Relaxed structures from a DFT study of CoCp(CO)2 adsorbed on bare In0.5Ga0.5As(110)

They can include metastable forms and reference structures, such as a clean host or a free molecule. Learned potentials proposed many of the starting structures, and made any amorphous part.

A slab (As30C7CoGa15H5In15O2), relaxed in r2SCAN+rVV10 with the first 24 atoms held:
75
Lattice="10.1604 0 0 -0.0606 14.3474 0 0 0 30" pbc="T T F"
As 9.29 2.441 5
As 2.495 7.223 5.001
As 5.863 12.005 5.002
As 2.868 0.101 5.187
As 6.235 4.884 5.186
As 9.6 9.665 5.185
In 0.324 0.246 5.726
In 3.692 5.027 5.726
In 7.057 9.808 5.729
Ga 7.025 2.679 5.833
Ga 0.23 7.46 5.834
Ga 3.598 12.243 5.835
As 5.894 1.146 7.337
In 0.028 3.471 7.277
As 9.26 5.927 7.338
In 3.393 8.253 7.279
As 2.467 10.711 7.339
In 6.761 13.036 7.279
Ga 3.418 1.101 7.382
Ga 6.785 5.884 7.382
Ga -0.008 10.668 7.379
As 2.648 3.445 7.492
As 6.013 8.226 7.495
As 9.381 13.01 7.493
As 2.553 0.004 9.437
As 5.923 4.759 9.436
As 9.297 9.539 9.427
In 6.85 2.307 9.491
As 9.48 2.285 9.55
Ga 3.439 4.663 9.529
As 2.676 7.026 9.508
In 0.053 7.077 9.491
Ga 6.817 9.47 9.48
As 6.037 11.834 9.527
In 3.415 11.899 9.467
Ga 0.008 14.267 9.474
As 9.242 13.061 11.436
Ga 3.45 8.226 11.521
As 5.911 8.297 11.458
As 6.054 1.02 11.642
Ga 0.114 3.466 11.607
As 2.575 3.572 11.6
As 9.446 5.801 11.646
As 2.636 10.56 11.569
Ga 6.782 13.021 11.582
In 3.422 1.086 11.695
In 6.813 5.839 11.681
In 0.013 10.617 11.682
Ga 7.121 2.61 13.136
Ga 0.344 7.404 13.133
Ga 3.693 12.103 13.084
In 0.271 0.216 13.19
In 7.027 9.814 13.231
In 3.589 5.008 13.588
As 2.697 7.48 13.704
As 9.464 2.558 13.775
As 6.02 12.154 13.772
As 2.669 14.126 13.913
As 6.186 4.678 13.958
As 9.495 9.447 13.966
H 4.021 2.263 14.884
O 0.325 5.64 15.645
H 1.477 2.067 15.738
C 3.646 2.584 15.842
C 1.334 5.151 15.885
C 2.31 2.45 16.308
Co 2.838 4.439 16.36
C 3.685 5.932 16.62
H 5.432 3.483 16.822
C 4.392 3.197 16.881
O 4.271 6.877 16.884
C 2.25 2.915 17.667
C 3.53 3.374 18.02
H 1.363 2.949 18.281
H 3.814 3.824 18.959

A slab (As30C7CoGa15H5In15O2), relaxed in r2SCAN+rVV10 with the first 24 atoms held:
75
Lattice="10.1604 0 0 -0.0606 14.3474 0 0 0 30" pbc="T T F"
As 9.29 2.441 5
As 2.495 7.223 5.001
As 5.863 12.005 5.002
As 2.868 0.101 5.187
As 6.235 4.884 5.186
As 9.6 9.665 5.185
In 0.324 0.246 5.726
In 3.692 5.027 5.726
In 7.057 9.808 5.729
Ga 7.025 2.679 5.833
Ga 0.23 7.46 5.834
Ga 3.598 12.243 5.835
As 5.894 1.146 7.337
In 0.028 3.471 7.277
As 9.26 5.927 7.338
In 3.393 8.253 7.279
As 2.467 10.711 7.339
In 6.761 13.036 7.279
Ga 3.418 1.101 7.382
Ga 6.785 5.884 7.382
Ga -0.008 10.668 7.379
As 2.648 3.445 7.492
As 6.013 8.226 7.495
As 9.381 13.01 7.493
As 5.929 4.755 9.428
As 9.285 9.571 9.435
As 2.495 14.326 9.439
As 9.468 2.244 9.506
In 6.845 2.293 9.492
Ga 3.449 4.686 9.479
In 0.046 7.118 9.466
As 2.668 7.051 9.527
Ga 6.801 9.485 9.474
In 3.421 11.873 9.492
Ga 0.011 14.229 9.53
As 6.05 11.85 9.55
As 5.873 8.278 11.434
Ga 0.082 3.444 11.52
As 2.543 3.514 11.458
As 6.075 1.019 11.648
As 9.428 5.778 11.567
Ga 3.412 8.238 11.581
As 2.622 10.585 11.641
Ga 6.843 13.031 11.607
As 9.304 13.137 11.601
In 3.442 1.054 11.689
In 6.805 5.835 11.682
In -0.01 10.652 11.695
Ga 7.135 2.624 13.133
Ga 0.323 7.321 13.082
Ga 3.683 12.175 13.138
In 3.657 5.033 13.23
In 6.999 9.78 13.188
In 0.213 0.224 13.593
As 9.49 2.7 13.702
As 2.65 7.372 13.771
As 6.027 12.121 13.771
As 9.459 9.344 13.912
As 6.125 4.667 13.966
As 2.749 14.24 13.968
H 0.624 11.837 14.928
O 7.085 0.869 15.607
H 8.198 11.633 15.648
C 8.091 0.377 15.856
C 0.198 12.152 15.866
C 9.002 12.014 16.261
Co 9.522 14.004 16.353
C 0.278 1.142 16.627
O 0.868 2.083 16.9
C 0.888 12.76 16.946
H 1.929 13.046 16.944
C 8.869 12.472 17.616
C -0.033 12.929 18.041
H 7.95 12.503 18.181
H 0.201 13.372 18.996

A slab (As30C7CoGa15H5In15O2), relaxed in r2SCAN+rVV10 with the first 24 atoms held:
75
Lattice="10.1604 0 0 -0.0606 14.3474 0 0 0 30" pbc="T T F"
As 9.29 2.441 5
As 2.495 7.223 5.001
As 5.863 12.005 5.002
As 2.868 0.101 5.187
As 6.235 4.884 5.186
As 9.6 9.665 5.185
In 0.324 0.246 5.726
In 3.692 5.027 5.726
In 7.057 9.808 5.729
Ga 7.025 2.679 5.833
Ga 0.23 7.46 5.834
Ga 3.598 12.243 5.835
As 5.894 1.146 7.337
In 0.028 3.471 7.277
As 9.26 5.927 7.338
In 3.393 8.253 7.279
As 2.467 10.711 7.339
In 6.761 13.036 7.279
Ga 3.418 1.101 7.382
Ga 6.785 5.884 7.382
Ga -0.008 10.668 7.379
As 2.648 3.445 7.492
As 6.013 8.226 7.495
As 9.381 13.01 7.493
As 5.939 4.744 9.426
As 9.283 9.555 9.428
As 2.504 14.339 9.446
In 6.833 2.273 9.544
As 9.463 2.264 9.518
Ga 3.463 4.677 9.481
As 2.675 7.033 9.521
In 0.05 7.103 9.475
Ga 6.799 9.488 9.479
In 3.416 11.882 9.475
As 6.036 11.857 9.545
Ga 0.013 14.251 9.488
As 5.9 8.287 11.447
Ga 0.102 3.472 11.53
As 2.571 3.512 11.473
As 9.232 13.077 11.466
As 9.441 5.804 11.609
Ga 3.437 8.217 11.563
As 2.613 10.542 11.581
Ga 6.766 13.057 11.612
In 3.488 1.048 11.702
In 6.813 5.828 11.671
In -0.007 10.628 11.688
As 6.118 1.074 11.777
Ga 0.332 7.375 13.122
Ga 3.668 12.091 13.088
In 0.269 0.248 13.21
In 3.684 5.055 13.235
In 7.031 9.777 13.226
Ga 7.155 2.541 13.535
As 9.607 2.649 13.715
As 2.677 7.393 13.77
As 5.995 12.098 13.768
As 2.654 14.122 13.906
As 6.158 4.748 13.984
As 9.499 9.423 13.966
H 4.42 2.051 14.89
O 8.688 13.987 15.456
C 7.989 0.458 15.74
C 4.854 1.817 15.848
H 5.003 13.947 15.758
C 5.175 0.515 16.319
Co 6.884 1.655 16.295
C 8.046 2.913 16.6
H 5.157 3.809 16.798
C 5.222 2.733 16.863
O 8.753 3.748 16.933
C 5.678 0.622 17.66
C 5.711 1.986 17.995
H 5.958 14.149 18.271
H 6.08 2.411 18.915

A slab (As30C7CoGa15H5In15O2), relaxed in r2SCAN+rVV10 with the first 24 atoms held:
75
Lattice="10.1604 0 0 -0.0606 14.3474 0 0 0 30" pbc="T T F"
As 9.29 2.441 5
As 2.495 7.223 5.001
As 5.863 12.005 5.002
As 2.868 0.101 5.187
As 6.235 4.884 5.186
As 9.6 9.665 5.185
In 0.324 0.246 5.726
In 3.692 5.027 5.726
In 7.057 9.808 5.729
Ga 7.025 2.679 5.833
Ga 0.23 7.46 5.834
Ga 3.598 12.243 5.835
As 5.894 1.146 7.337
In 0.028 3.471 7.277
As 9.26 5.927 7.338
In 3.393 8.253 7.279
As 2.467 10.711 7.339
In 6.761 13.036 7.279
Ga 3.418 1.101 7.382
Ga 6.785 5.884 7.382
Ga -0.008 10.668 7.379
As 2.648 3.445 7.492
As 6.013 8.226 7.495
As 9.381 13.01 7.493
As 5.918 4.782 9.443
As 9.287 9.542 9.419
As 2.5 14.317 9.429
In 6.839 2.324 9.479
As 9.462 2.268 9.524
Ga 3.438 4.697 9.473
In 0.055 7.09 9.485
As 2.683 7.061 9.538
Ga 6.801 9.457 9.532
As 6.055 11.829 9.53
In 3.435 11.864 9.485
Ga 0.015 14.256 9.48
As 2.513 3.492 11.436
As 9.273 13.089 11.464
As 6.075 1.02 11.617
Ga 0.05 3.446 11.579
As 9.397 5.78 11.608
Ga 3.473 8.238 11.59
As 5.936 8.364 11.602
In 0.032 10.637 11.639
As 2.664 10.585 11.638
Ga 6.811 13.018 11.574
In 3.45 1.054 11.674
In 6.774 5.881 11.703
Ga 7.119 2.595 13.134
Ga 0.298 7.365 13.083
Ga 3.719 12.194 13.12
In 0.296 0.258 13.234
In 3.653 4.984 13.194
In 6.994 9.76 13.601
As 2.625 7.304 13.72
As 9.462 2.602 13.783
As 6.058 12.22 13.764
As 9.597 9.456 13.889
As 6.108 4.638 13.967
As 2.709 14.23 13.961
H 4.123 9.534 14.864
C 4.517 9.365 15.853
O 8.303 6.937 16.009
H 4.602 7.141 15.962
C 7.595 7.829 16.124
C 4.746 8.094 16.447
Co 6.511 9.147 16.433
C 7.722 10.38 16.599
H 4.87 11.414 16.654
C 4.881 10.345 16.811
O 8.477 11.216 16.799
C 5.181 8.292 17.802
C 5.265 9.676 18.027
H 5.446 7.509 18.496
H 5.601 10.16 18.931

A slab (As30C7CoGa15H5In15O2), relaxed in r2SCAN+rVV10 with the first 24 atoms held:
75
Lattice="10.1604 0 0 -0.0606 14.3474 0 0 0 30" pbc="T T F"
As 9.29 2.441 5
As 2.495 7.223 5.001
As 5.863 12.005 5.002
As 2.868 0.101 5.187
As 6.235 4.884 5.186
As 9.6 9.665 5.185
In 0.324 0.246 5.726
In 3.692 5.027 5.726
In 7.057 9.808 5.729
Ga 7.025 2.679 5.833
Ga 0.23 7.46 5.834
Ga 3.598 12.243 5.835
As 5.894 1.146 7.337
In 0.028 3.471 7.277
As 9.26 5.927 7.338
In 3.393 8.253 7.279
As 2.467 10.711 7.339
In 6.761 13.036 7.279
Ga 3.418 1.101 7.382
Ga 6.785 5.884 7.382
Ga -0.008 10.668 7.379
As 2.648 3.445 7.492
As 6.013 8.226 7.495
As 9.381 13.01 7.493
As 5.927 4.762 9.433
As 9.29 9.549 9.435
As 2.501 14.338 9.444
In 6.853 2.305 9.486
As 9.477 2.274 9.538
Ga 3.442 4.683 9.487
As 2.675 7.049 9.532
In 0.05 7.09 9.486
Ga 6.807 9.479 9.478
As 6.042 11.842 9.531
In 3.417 11.88 9.482
Ga 0.015 14.255 9.491
As 2.537 3.518 11.482
As 5.897 8.3 11.457
As 9.273 13.098 11.488
As 6.084 1.031 11.638
Ga 0.07 3.447 11.607
As 9.438 5.797 11.632
Ga 3.433 8.238 11.582
As 2.628 10.576 11.617
Ga 6.808 13.033 11.58
In 3.462 1.067 11.701
In 6.811 5.849 11.683
In 0.005 10.639 11.69
Ga 0.329 7.381 13.135
Ga 3.686 12.159 13.11
Ga 7.121 2.593 13.193
In 3.675 5.043 13.239
In 7.037 9.812 13.213
In 0.294 0.224 13.308
As 9.483 2.597 13.796
As 2.675 7.388 13.78
As 6.025 12.145 13.754
As 6.146 4.683 13.96
As 9.498 9.434 13.969
As 2.73 14.209 13.963
O 6.316 1.404 15.446
O 9.456 13.303 15.452
C 6.66 0.531 16.119
C 8.524 13.398 16.135
H 6.204 10.864 16.997
Co 7.116 13.559 17.074
H 4.389 12.825 17.267
C 6.281 11.723 17.644
C 5.332 12.748 17.787
H 8.324 11.497 18.531
C 7.414 12.071 18.454
C 5.862 13.722 18.713
H 5.428 0.287 19.007
C 7.131 13.284 19.15
H 7.784 13.793 19.84
